transition-state theory on HSE06-D3(BJ)//r2SCAN+rVV10 predicts that the reaction Mo(CO)6 → Mo(CO)5* + CO at a full inhibitor layer of octylphosphonic acid (bound by OctPO3H2 → OctPO3H2*; 4.5 per nm²), less one molecule per cell, on a-Al2O3 with a surface OH coverage of 7.2 per nm² (1.11 nm² cell, gas at 10 Pa) (remark: not checked against measurements; a higher saddle may lie on the way; an unconfirmed saddle; one patch of a glass that a learned potential made; the reference layer relaxed to a lower form; the slab has a lower form; with estimated vibrations) has a log10(k/s⁻¹) from the adsorbed state at 250 °C of -12.6.

transition-state theory on optB88-vdW//r2SCAN+rVV10 predicts that the reaction MoCp2H2 → C10H11Mo* + H* (by C-H scission; MoCp2H2 = bis(cyclopentadienyl)dihydridomolybdenum) at a full inhibitor layer of acetylacetone (enol) (bound by Hacac → C5H7O2* + ½ H2; 2.7 per nm²) on bare (110) face of tungsten (1.48 nm² cell, gas at 10 Pa) (remark: not checked against measurements; the inhibitors move aside, over an unknown barrier; with estimated vibrations) has a log10(k/s⁻¹) from the adsorbed state at 250 °C of -12.9, a log10 of the reverse rate constant in s⁻¹ at 250 °C of 7.1 and a log10 γ (γ = reaction probability per collision) at 250 °C of -24.5.

transition-state theory on optB88-vdW//r2SCAN+rVV10 gives the reaction O-H* + Ru(C6H6)(chd) → O-Ru(chd)(C6H6·H)* (Ru(C6H6)(chd) = (benzene)(1,3-cyclohexadiene)ruthenium) on β-Si3N4(0001) surface terminated with 6.0 OH nm⁻² and 6.0 NH nm⁻² (1.50 nm² cell, gas at 10 Pa) (remark: r2SCAN+rVV10 missed its lab check on sticking probabilities; a lower path may exist; the slab has a lower form; with estimated vibrations) a log10(k/s⁻¹) from the adsorbed state at 250 °C of -1.1.

transition-state theory on optB88-vdW//r2SCAN+rVV10 predicts that the reaction [C6H6N]* + AlHMe2 → Me* + [C6H6N]AlHMe (AlHMe2 = hydridodimethylaluminium) at a full inhibitor layer of aniline (bound by aniline → C6H6N* + ½ H2; 5.4 per nm²) on bare Cu(111) (1.48 nm² cell, gas at 10 Pa) (remark: not checked against measurements; a lower path may exist; an inhibitor lifts off the surface, over an unknown barrier; from a constrained structure, not a true saddle; includes a rearrangement of the surface; its electronic state is in doubt; the top may be a constrained point on the way into the layer; with estimated vibrations) has a log10(k/s⁻¹) from the adsorbed state at 250 °C of -22.9.

transition-state theory on rev-vdW-DF2//r2SCAN+rVV10 predicts that the reaction Ru(tmm)(CO)3 → C7H5O3Ru* + H* (by C-H scission; Ru(tmm)(CO)3 = tricarbonyl(trimethylenemethane)ruthenium) at a full inhibitor layer of acetone (bound by acetone → C3H5O* + ½ H2; 4.4 per nm²), less one molecule per cell, on bare (0001) face of ruthenium (1.57 nm² cell, gas at 10 Pa) (remark: not checked against measurements; a lower path may exist; an unconfirmed saddle; the inhibitors move aside, over an unknown barrier; with estimated vibrations) has a log10(k/s⁻¹) from the adsorbed state at 250 °C of 5.6.

transition-state theory on ωB97M-V//r2SCAN+rVV10 gives the reaction Cl* + Si3H8 → SiH3* + SiH2(SiH3)Cl on Si0.5Ge0.5(100)(2×1) at 1 ML Cl coverage (one Cl on each dimer atom) (1.22 nm² cell, gas at 10 Pa) (remark: r2SCAN+rVV10 missed its lab check on sticking probabilities; a lower path may exist; one random arrangement of the alloy; with estimated vibrations) a log10(k/s⁻¹) from the adsorbed state at 250 °C of -8.3.

transition-state theory on optB88-vdW//r2SCAN+rVV10 predicts that the reaction Co(C5H5)* + H2 → CoH(C5H5)* + H* (with that H on an atom that held the fragment) on methylated amorphous SiO2 (a model of SiOCH), with 2.8 Si-CH3 and 1.4 OH per nm², carrying the product of O-H* + CoCp2 → O-Co(C5H5)* + CpH (1.45 nm² cell, gas at 10 Pa) (remark: not checked against measurements; a spin crossing wasn't calculated; one patch of a glass that a learned potential made; the precursor's own reaction is doubtful; the slab may have a lower form; with estimated vibrations) has a log10(k/s⁻¹) from the adsorbed state at 250 °C of 5.6.

transition-state theory on optB88-vdW//r2SCAN+rVV10 predicts that the reaction MoOCl4 → MoOCl3* + Cl* (opening one of the surface's Si-Si bonds) on Si(110), with one H on each top Si atom (1.25 nm² cell, gas at 10 Pa) (remark: r2SCAN+rVV10 missed its lab check on sticking probabilities; a higher saddle may lie on the way; a spin crossing wasn't calculated; an approximate top, which may be no true saddle; an electron probably moves on adsorption; its electronic state is in doubt) has a log10(k/s⁻¹) from the adsorbed state at 250 °C of -3.9.

transition-state theory on ωB97M-V//r2SCAN+rVV10 gives the reaction O-H* + Hf(NMe2)4 → O-Hf(NMe2)3* + HNMe2 (Hf(NMe2)4 = tetrakis(dimethylamido)hafnium) at a full inhibitor layer of p-toluidine (bound by toluidine + OH* → C7H8N* + H2O; 4.2 per nm²) on amorphous HfO2 with 6.7 OH per nm² (1.19 nm² cell, gas at 10 Pa) (remark: not checked against measurements; from a constrained structure, not a true saddle; one patch of a glass that a learned potential made; with estimated vibrations) a log10(k/s⁻¹) from the adsorbed state at 250 °C of -45.0.

transition-state theory on rev-vdW-DF2//r2SCAN+rVV10 predicts that the reaction [C6H6N]* + LaCp3 → C5H5* + [C6H6N]La(C5H5)2 (LaCp3 = tris(cyclopentadienyl)lanthanum) at a full inhibitor layer of aniline (bound by aniline → C6H6N* + ½ H2; 4.5 per nm²) on clean TiN(100) (1.78 nm² cell, gas at 10 Pa) (remark: not checked against measurements; an inhibitor lifts off the surface, over an unknown barrier; from a constrained structure, not a true saddle; its electronic state is in doubt; with estimated vibrations) has a log10(k/s⁻¹) from the adsorbed state at 250 °C of -16.4.

transition-state theory on optB88-vdW//r2SCAN+rVV10 gives the reaction Hf(NMe2)4 → C8H23HfN4* + H* (by C-H scission; Hf(NMe2)4 = tetrakis(dimethylamido)hafnium) at a full inhibitor layer of butylphosphonic acid (bound by BuPO3H2 → PC4H10O3* + ½ H2; 4.8 per nm²) on bare (111) face of platinum (1.67 nm² cell, gas at 10 Pa) (remark: not checked against measurements; from a constrained structure, not a true saddle; its electronic state is in doubt; other bonds change too; with estimated vibrations) a log10(k/s⁻¹) from the adsorbed state at 250 °C of -50.5.

transition-state theory on optB88-vdW//r2SCAN+rVV10 predicts that the reaction O-H* + Ru(cymene)(chd) → O-Ru(chd)(cymene·H)* (Ru(cymene)(chd) = (1,3-cyclohexadiene)(p-cymene)ruthenium) on hydroxylated (-111) surface of monoclinic ZrO2, with 4.5 bridging OH groups per nm² (1.33 nm² cell, gas at 10 Pa) (remark: r2SCAN+rVV10 missed its lab check on sticking probabilities; a lower path may exist; with estimated vibrations) has a log10(k/s⁻¹) from the adsorbed state at 250 °C of -0.9.

transition-state theory on optB88-vdW//r2SCAN+rVV10 predicts that the reaction Si(nPr)(OMe)3 → Si(nPr)(OMe)2* + OMe* (Si(nPr)(OMe)3 = trimethoxy(propyl)silane) on wurtzite-structure (B4) CoO(0001) with 5.7 bridging OH per nm², standing in for the native oxide of cobalt (1.40 nm² cell, gas at 10 Pa) (remark: r2SCAN+rVV10 missed its lab check on sticking probabilities; a higher saddle may lie on the way; a lower path may exist; includes a rearrangement of the surface; this method nearly closes the oxide's gap; with estimated vibrations) has a log10(k/s⁻¹) from the adsorbed state at 250 °C of 6.6.

transition-state theory on rev-vdW-DF2//r2SCAN+rVV10 gives the reaction Ru(tmm)(CO)3 → Ru(tmm)(CO)2* + CO* (Ru(tmm)(CO)3 = tricarbonyl(trimethylenemethane)ruthenium) on Mo(110), with half a layer of O in threefold hollows (2×1) (1.12 nm² cell, gas at 10 Pa) (remark: this method missed its lab check on sticking probabilities; a lower, reacted state exists) a log10(k/s⁻¹) from the adsorbed state at 250 °C of 8.9.

transition-state theory on HSE06-D3(BJ)//r2SCAN+rVV10 gives the reaction Ru(EtCp)2 → Ru(EtCp)* + EtCp* (Ru(EtCp)2 = bis(ethylcyclopentadienyl)ruthenium) at a full inhibitor layer of (dimethylamino)trimethylsilane (bound by SiMe3(NMe2) + H* → SiC3H9* + C2H7N; 2.8 per nm²) on hydroxylated wurtzite ZnO(0001), with 5.6 bridging OH per nm² (1.44 nm² cell, gas at 10 Pa) (remark: not checked against measurements; from a constrained structure, not a true saddle; other bonds change too; the polar slab has an unscreened field; with estimated vibrations) a log10(k/s⁻¹) from the adsorbed state at 250 °C of -42.6.

transition-state theory on optB88-vdW//r2SCAN+rVV10 predicts that the reaction O-H* + Mo(MeCp)(CO)2(NO) → O-Mo(CO)2(NO)* + MeCpH (Mo(MeCp)(CO)2(NO) = dicarbonyl(methylcyclopentadienyl)(nitrosyl)molybdenum) on Mo native oxide, modeled as a-MoO3 with 4.1 OH/nm² (1.46 nm² cell, gas at 10 Pa) (remark: r2SCAN+rVV10 missed its lab check on sticking probabilities; a higher saddle may lie on the way; a lower path may exist; a spin crossing wasn't calculated; one patch of a glass that a learned potential made; with estimated vibrations) has a log10(k/s⁻¹) from the adsorbed state at 250 °C of 0.0.

transition-state theory on HSE06-D3(BJ)//r2SCAN+rVV10 predicts that the reaction Si-H* + MoCl5 → Si-MoCl4* + HCl on 4H-SiC(0001):H (one Si–H bond per topmost Si) (0.98 nm² cell, gas at 10 Pa) (remark: r2SCAN+rVV10 missed its lab check on sticking probabilities; from a constrained structure, not a true saddle; on the hexagonally stacked one of this polytype's two terraces; with estimated vibrations) has a log10(k/s⁻¹) from the adsorbed state at 250 °C of -2.4.

transition-state theory on HSE06-D3(BJ)//r2SCAN+rVV10 predicts that the reaction Si3H8 → SiH2(SiH3)* + SiH3* on adsorbate-free Ge(100) with p(2×2) dimer buckling (1.28 nm² cell, gas at 10 Pa) (remark: r2SCAN+rVV10 missed its lab check on sticking probabilities; a lower path may exist; with estimated vibrations) has a log10(k/s⁻¹) from the adsorbed state at 250 °C of 2.4.

transition-state theory on rev-vdW-DF2//r2SCAN+rVV10 gives the reaction Ru(EtCp)2 → Ru(EtCp)* + EtCp* (Ru(EtCp)2 = bis(ethylcyclopentadienyl)ruthenium) at a full inhibitor layer of butanethiol (bound by BuSH → C4H9S* + H*; 4.4 per nm²) on clean NiSi(010) (Pnma setting, b the shortest axis) (1.13 nm² cell, gas at 10 Pa) (remark: not checked against measurements; a structure isn't fully relaxed; a surface atom is drawn up, over an unknown barrier; from a constrained structure, not a true saddle; other bonds change too; the inhibitors move aside, over an unknown barrier; the slab has a lower form; with estimated vibrations) a log10(k/s⁻¹) from the adsorbed state at 250 °C of -48.2.